Compound & Symmetry & System & Theory & Remark & Result \\
\hline
Sr3Tl5 & Cmcm & r2SCAN structure, axes b < a < c & HSE06 & - & ballistic conductance per unit area across the (001) plane 0.271 ×10¹⁵ S/m²; ballistic conductance per unit area across the (100) plane 0.230 ×10¹⁵ S/m²; ballistic conductance per unit area across the (010) plane 0.223 ×10¹⁵ S/m²; ballistic conductance per unit area across the (110) plane 0.241 ×10¹⁵ S/m²; ballistic conductance per unit area across the (101) plane 0.252 ×10¹⁵ S/m²; ballistic conductance per unit area across the (011) plane 0.254 ×10¹⁵ S/m² \\
Cu3Au-type PdCu3 & - & - & RPBE & not checked against measurements & ballistic conductance per unit area across the (001) plane 0.840 ×10¹⁵ S/m²; ballistic conductance per unit area across the (110) plane 0.908 ×10¹⁵ S/m²; ballistic conductance per unit area across the (111) plane 0.884 ×10¹⁵ S/m²; orientation-averaged ballistic conductance per unit area 0.878 ×10¹⁵ S/m² \\
LiYGa4 & P-6m2, #187 & relaxed using the r2SCAN functional & LAK & - & ballistic conductance per unit area across the (0001) plane 0.0637 ×10¹⁵ S/m²; ballistic conductance per unit area across the (10-10) plane 0.0778 ×10¹⁵ S/m²; ballistic conductance per unit area across the (11-20) plane 0.0784 ×10¹⁵ S/m²; ballistic conductance per unit area across the (10-11) plane 0.0766 ×10¹⁵ S/m² \\
HfVSi & P4/nmm, #129 & relaxed using the r2SCAN functional & r2SCAN & - & ballistic conductance per unit area across the (001) plane 0.289 ×10¹⁵ S/m²; ballistic conductance per unit area across the (100) plane 0.545 ×10¹⁵ S/m²; ballistic conductance per unit area across the (110) plane 0.477 ×10¹⁵ S/m²; ballistic conductance per unit area across the (101) plane 0.499 ×10¹⁵ S/m²; ballistic conductance per unit area across the (111) plane 0.467 ×10¹⁵ S/m² \\
NbBe3 & R-3m, #166 & relaxed using the r2SCAN functional & r2SCAN + SOC & - & ballistic conductance per unit area across the (0001) plane 0.335 ×10¹⁵ S/m²; ballistic conductance per unit area across the (10-10) plane 0.417 ×10¹⁵ S/m²; ballistic conductance per unit area across the (11-20) plane 0.413 ×10¹⁵ S/m²; ballistic conductance per unit area across the (10-11) plane 0.414 ×10¹⁵ S/m² \\
Ca3Ir4Ge4 & I-43m, #217 & relaxed using the r2SCAN functional & r2SCAN & - & ballistic conductance per unit area across the (001) plane 0.244 ×10¹⁵ S/m²; ballistic conductance per unit area across the (110) plane 0.245 ×10¹⁵ S/m²; ballistic conductance per unit area across the (111) plane 0.248 ×10¹⁵ S/m² \\
Ta5As4 & I4/m, #87 & relaxed using the r2SCAN functional & LAK & - & ballistic conductance per unit area across the (001) plane 0.324 ×10¹⁵ S/m²; ballistic conductance per unit area across the (100) plane 0.196 ×10¹⁵ S/m²; ballistic conductance per unit area across the (110) plane 0.194 ×10¹⁵ S/m²; ballistic conductance per unit area across the (101) plane 0.313 ×10¹⁵ S/m²; ballistic conductance per unit area across the (111) plane 0.303 ×10¹⁵ S/m² \\
YPdGa & Pnma, #62 & r²SCAN geometry, b < a < c setting & r2SCAN & - & ballistic conductance per unit area across the (001) plane 0.359 ×10¹⁵ S/m²; ballistic conductance per unit area across the (100) plane 0.507 ×10¹⁵ S/m²; ballistic conductance per unit area across the (010) plane 0.510 ×10¹⁵ S/m²; ballistic conductance per unit area across the (110) plane 0.529 ×10¹⁵ S/m²; ballistic conductance per unit area across the (101) plane 0.463 ×10¹⁵ S/m²; ballistic conductance per unit area across the (011) plane 0.478 ×10¹⁵ S/m² \\
D022 Al3Nb & - & relaxed using the r2SCAN functional & r2SCAN & - & ballistic conductance per unit area across the (001) plane 0.101 ×10¹⁵ S/m²; ballistic conductance per unit area across the (100) plane 0.0874 ×10¹⁵ S/m²; ballistic conductance per unit area across the (110) plane 0.0857 ×10¹⁵ S/m²; ballistic conductance per unit area across the (101) plane 0.0948 ×10¹⁵ S/m²; ballistic conductance per unit area across the (111) plane 0.0911 ×10¹⁵ S/m² \\
WGe2 & Pnma, #62 & r²SCAN geometry, b < a < c setting & r2SCAN & - & ballistic conductance per unit area across the (111) plane 0.113 ×10¹⁵ S/m² \\
ScOsB2 & Pnma, #62 & r²SCAN geometry, b < a < c setting & r2SCAN + SOC & - & ballistic conductance per unit area across the (111) plane 0.189 ×10¹⁵ S/m² \\
Lu2Ni12P7 & P-6, #174 & relaxed using the r2SCAN functional & r2SCAN & - & ballistic conductance per unit area across the (0001) plane 0.419 ×10¹⁵ S/m²; ballistic conductance per unit area across the (10-10) plane 0.164 ×10¹⁵ S/m²; ballistic conductance per unit area across the (11-20) plane 0.165 ×10¹⁵ S/m²; ballistic conductance per unit area across the (10-11) plane 0.387 ×10¹⁵ S/m² \\